First-principles data

amorphous HfO2 on amorphous In3GaZn2O8, O vacancy with added H (charge +3; 0.3 Å into the amorphous HfO2 from the interface; nearest its centre are H at 0.0 Å, O at 1.0 Å and O at 1.9 Å) in a stack; PBEsol on HSE06 geometries (remark: atoms' shifts narrowly missed their lab check; one small model of the interface; includes a wider rearrangement of the stack; atoms move off their sites; the passivant doesn't stay bonded at the defect); defect-induced initial-state O 1s CLS of a single atom at 1.0 Å from the centre of the defect 1.65 eV; defect-induced initial-state O 1s CLS of a single atom at 1.9 Å from the centre of the defect 0.87 eV; defect-induced initial-state O 1s CLS of a single atom at 2.3 Å from the centre of the defect 0.54 eV; defect-induced initial-state Zn 2p CLS of a single atom at 2.4 Å from the centre of the defect 0.48 eV; defect-induced initial-state Hf 4f CLS of a single atom at 2.4 Å from the centre of the defect 0.62 eV; defect-induced initial-state Hf 4f CLS of a single atom at 2.5 Å from the centre of the defect 0.70 eV
surface-chlorinated monoclinic HfO2(-111) (Cl coverage: 9.2 atoms/nm²), reaction Hf(HCOO)3* + Cl* → Hf vacancy + HfCl(HCOO)3(g) at a top Hf atom (originally bonded to 4 O and 3 Cl), cell area 1.31 nm²; ωB97M-V//r2SCAN+rVV10 (remark: not checked against measurements; includes the strain of a crowded layer; may include a rearrangement of the surface); etch product desorption energy 3.59 eV
Si, defect pair of an interstitial Fe atom and a substitutional B dopant (Fe_i–B_Si), charge 0, C3v symmetry, local vibrational mode: the 2nd highest of 2 found about its light atoms, 2-fold degenerate; r2SCAN meta-GGA (remark: further local modes may be missing); isotopic shift Δν in the harmonic approximation (¹⁰B relative to ¹¹B at the B atom of the defect) 19.4 cm-1
amorphous InGaZnO4 (a-InGaZnO4), O atom (bonded to 3 Ga; 2.42 Å from the defect) at an O vacancy holding one H (charge -1; as H on metal; the missing O was bonded to 1 In, 2 Ga and 1 Zn; nearest metals Ga at 2.0 Å, Zn at 2.0 Å, Ga at 2.2 Å, In at 2.4 Å and Zn at 3.3 Å); LAK on r2SCAN geometries (remark: such values missed their lab check; a learned potential made the glass; it may ionize in a larger cell; metals trap two of the electrons, and in HSE06 such forms are almost never as stable as charge +1); ¹⁷O quadrupole coupling C_Q (eQV_zz/h) 4.80 MHz
Si–Ge oxidation by ClO⁻(aq) in SiGe modeled as the Si(GeH3)(OH)2-GeH3 cluster, multistep oxidation in 1 M etchant with 3 extra explicit solvent waters; ωB97M-V/C-PCM//B3LYP-D4 (remark: this method missed its lab check; ωB97M-V's barriers for Ge and SiGe are far above those from measured etch rates); overall free-energy barrier ΔG‡ (25 °C, largest climb from the reactants or any earlier minimum) 38.5 kJ mol⁻¹; log₁₀(k_TST/s⁻¹) per bond (25 °C, [etchant] = 1 M) 6.1
uncovered (111) face of copper, Se atom (bonded to 2 H, and to Cu of the surface) of intact adsorbed H2Se, adsorption density 1.14 nm⁻²; r2SCAN ΔSCF on r2SCAN+rVV10 geometries (remark: not checked against measurements); XPS chemical shift of Se 3d5/2 vs. Se bonded to 2 H in H2Se(g) (adsorbate-free surface work function added) -1.32 eV; initial-state Se 3d5/2 binding energy shift (vs. Se bound to 2 H in gaseous H2Se, work function of the adsorbate-free surface added) 1.95 eV; relaxation contribution to the Se 3d5/2 chemical shift relative to Se bonded to 2 H in the free H2Se molecule, after addition of the adsorbate-free substrate's work function -3.27 eV
Ti(CH3NCH2)(N(CH3)2) adsorbed on Si-terminated C49-TiSi2(021) (axes a < c < b); RPBE//rev-vdW-DF2 (remark: the same calculation in rev-vdW-DF2 missed its lab check); formation energy relative to Ti(s), CH4(g), NH3(g) and H2(g) 3.37 eV
unfunctionalized (10-10) face of ZnO in the wurtzite structure, surface Zn atom (bonded to 3 O, and to Cl of the adsorbate; 0.1 Å above the adsorbate-free surface's top heavy atom; one of 4 alike) beside the adsorbed product of the step HfCl3* → HfCl2* + Cl* (earlier: HfCl4 dissociates at its bond to Cl), adsorption density 0.75 nm⁻²; PBEsol ΔSCF on r2SCAN+rVV10 geometries (remark: its lab check passed, but had no case like this; the product may have lower forms); Zn 2p3/2 chemical shift referenced to the substrate's own Zn 2p3/2 line 0.63 eV
clean (110) facet of W, reaction [C4H3N]H* + Hf(NMe2)4 → [C4H3N]Hf(NMe2)3* + HNMe2 (Hf(NMe2)4 = tetrakis(dimethylamido)hafnium) at a full inhibitor layer of pyrrole (bound by pyrrole → C4H4N* + ½ H2; 4.7 per nm²), supercell area of 1.48 nm²; r2SCAN+rVV10 (remark: an unconfirmed saddle); transition-state H-N distance of the reacting pairs, shorter of the two 1.24 angstrom; reacting H-N distance at the transition state (longer of two) 1.41 angstrom; transition-state Hf-N distance of the reacting pairs, shorter of the two 2.22 angstrom; reacting Hf-N distance at the transition state (longer of two) 3.23 angstrom
bare 4H-SiC(11-20) with adsorbed H2S, non-dissociative adsorption, θ = 0.93 nm⁻²; r2SCAN+rVV10 (remark: at best metastable, as a reacted form is lower in r2SCAN+rVV10); shortest bond from adsorbate S to surface Si 2.37 angstrom; largest-magnitude change in S-H bond length on adsorption (signed) 0.017 angstrom
low quartz (O2Si), defect pair of a substitutional S impurity at the O site and a substitutional N impurity at the O site (S_O–N_O), charge +1, atom: S with 1 N at 1.74 Å and 2 Si at 2.19 to 2.29 Å, part of the defect; PBEsol ΔSCF on r2SCAN geometries (remark: such values missed their lab check, which had only other elements); ΔEB(S 2p) relative to S_O (q = 0) 3.50 eV
amorphous SiOCN with 11 at.% H (Si40O40N18C10H14 model), reaction Si-O + NH3 → Si-NH2 + H-O of one molecule with one Si-O bond, single typical site: bond length 1.64 Å, Si under attack with 4 O neighbors, departing O with 2 Si neighbors and a bond angle of 114°; r2SCAN+rVV10 (remark: this method missed its lab check on reaction energies; the glass is a bond-switching model); ΔrG at 25 °C and gas partial pressures of 1 bar each 2.11 eV; ΔrG at 400 °C and gas partial pressures of 1 bar each 2.73 eV; ΔrG at 900 °C and gas partial pressures of 1 bar each 3.52 eV
clean (0001) surface of hexagonal La2O3, Cl atom (in ClMoO2; bonded to Mo) of the adsorbed product of the step MoO2Cl2 → MoO2Cl* + Cl*, adsorption density 0.83 nm⁻²; r2SCAN on r2SCAN+rVV10 geometries (remark: the product may have lower forms); ground-state q_Bader(Cl) -0.52 e
the aqueous cleavage of the B-N bond of B(NH2)(OH)-NHB(NH2)2 (a cluster model of boron nitride) by OH⁻, 3 further explicit waters, etchant at 1 mol/L, associative path; ωB97M-V/SMD//B3LYP-D4 (remark: this method missed its lab check); G_rel of the product complex (25 °C, reference: infinitely separated reactants) -12.4 kJ mol⁻¹
clean CoSi2(111) with the surface stacking sequence Si/Co/Si, surface Co atom (bonded to 7 Si, and to S of the adsorbate; 0.5 Å below the adsorbate-free surface's top heavy atom) beside intact adsorbed thiophene, adsorption density 0.91 nm⁻²; PBEsol ΔSCF on r2SCAN+rVV10 geometries (remark: its lab check passed, but had no case like this); Co 2p3/2 chemical shift referenced to the substrate's own Co 2p3/2 line -0.05 eV
a single Ru adatom on Ru(0001) with Pd in a quarter of its top layer; r2SCAN+rVV10 (remark: the added element's arrangement is assumed); closest Ru separation at the energetically most favourable adsorption site 2.35 angstrom; zad − z_top(clean) at the lowest-energy site 1.45 angstrom; Bader partial charge at the energetically preferred site -0.04 e; magnitude of the adatom's Hirshfeld magnetic moment (spin only) at the lowest-energy site 0.00 μ_B